[RPBE-D3//r2SCAN+rVV10] BF₃ adsorbed on amorphous HfO₂ with 6.7 F per nm², non-dissociative adsorption, θ = 0.84 nm⁻² (remark: not checked against measurements; one small patch, and a learned potential made the glass; the surface is metastable, as it has a lower form): adsorption energy (negative if bound) = -0.88 eV
[DD-PBE0 on HSE06 geometries] 3C-SiC (F4̄3m), point defect Ir_{Si}, 3C polytype, charge 0, spin 1/2, about Cs symmetry, nucleus: Si with 4 C at 1.88 to 1.91 Å, 3.1 Å from the atom with the most spin (remark: probably depends on the cell's size): atomic spin population (Voronoi partitioning) = 0.009 electrons
[CCSD(T)//ωB97X-D3(BJ)] the gas-phase abstraction IrCl(CO)3 + SiH3 → Ir(CO)3 + SiH3Cl (remark: the same calculation in ωB97M-V missed its lab check on transition metals' reaction enthalpies; strong spin-orbit coupling is left out): reaction enthalpy ΔH_r (298 K) = -61.3 kJ/mol
[transition-state theory with Eckart tunneling on PBE0-D3(BJ)//ωB97X-D3(BJ)] gas-phase reaction CoCp(CO) + Si(OOH)(OSiH3)3 → CoH(OOSi(OSiH3)3)Cp(CO), second reactant: a molecular model of a hydroperoxide; surface modeled: silica (remark: not checked against measurements; needs a change of spin, so may be far slower): log10(k_∞/cm³ molecule⁻¹ s⁻¹) at 100 °C on the singlet surface = -27.6, log10(k_∞/cm³ molecule⁻¹ s⁻¹) at 200 °C on the singlet surface = -25.7, log10(k_∞/cm³ molecule⁻¹ s⁻¹) at 300 °C on the singlet surface = -24.3, log10(k_∞/cm³ molecule⁻¹ s⁻¹) at 400 °C on the singlet surface = -23.4